Calculated properties

| Compound | Symmetry | System | Functional | Remark | Surface energy γ [J/m2] |
|---|---|---|---|---|---|
| TiCuSi | Pnma | (0 1 3) surface | DFT (r2SCAN) | - | 2.07 |
| KVH3 | Pm-3m | (3 1 0) surface | r2SCAN+rVV10 | - | 0.96 |
| LiLa4MoRe2O12 | P-1 | (1 -1 1) surface | DFT (r2SCAN) | may be polar | 1.36 |
| ScZrF7 | Cmcm | (1 0 0) surface | r2SCAN+rVV10 | - | 0.48 |
| half-Heusler MgNiSb | F-43m | (1 1 1) surface, spin polarization neglected | DFT (r2SCAN) | - | 1.09 |
| As2Se2S | C2/m | (2 0 -1) surface | r2SCAN+rVV10 | - | 0.31 |
| Sc2NiCu | P21/m | (1 0 0) surface, spin polarization neglected | DFT (r2SCAN) | - | 1.46 |
| V2O5 | Pnma | (0 0 1) surface | DFT (r2SCAN) | - | 0.09 |